freestanding (100)-oriented antipolar Pbca ZrO₂ thin film with a thickness of 8 cation layers, indices in the a, b, c = 10.1, 5.3, 5.1 Å setting, adsorbate-free by one-shot HSE06 on r2SCAN+rVV10 orbitals and geometries (remark: this method missed its lab check; the k-mesh can miss a band edge) → ionization energy from the bulk VBM averaged over both surfaces 8.50 eV
free-standing (110) slab of tetragonal (P42/nmc) HfO₂ with 2 cation layers, H₂O adsorbed on both surfaces at 2 per 26 Å² each, indexed to lattice parameters 3.6, 3.6 and 5.2 Å by r2SCAN+rVV10 (remark: not checked against measurements; sensitive to the arrangement of H; the k-mesh can miss a band edge) → IP (average of both sides) 5.55 eV, mean electron affinity of the two faces 0.71 eV, calculated VBM–CBM gap (counting any surface states) 4.84 eV
vacuum-separated Hf₀.₅Zr₀.₅O₂ (001) slab containing 6 cation planes and constructed from the non-centrosymmetric orthorhombic structure (space group Pca2_1), polar c axis, alternating Hf and Zr planes, 3 H₂O adsorbed on each surface per 26 Å² cell, surfaces labeled by the as-cut polarization by HSE06 on r2SCAN+rVV10 geometries (remark: not checked against measurements; the film left that phase as it relaxed, and what it became depends on the search; some molecules are loosely bound and turn easily; sensitive to the arrangement of H; the k-mesh can miss a band edge) → ionization potential of the positively poled surface 6.99 eV, ionization potential (IP) of the negative polar face 6.69 eV, depth of the conduction band minimum below the vacuum level of the positive polar face 1.18 eV, depth of the conduction band minimum below the vacuum level of the negative polar face 0.88 eV, calculated VBM–CBM gap (counting any surface states) 5.81 eV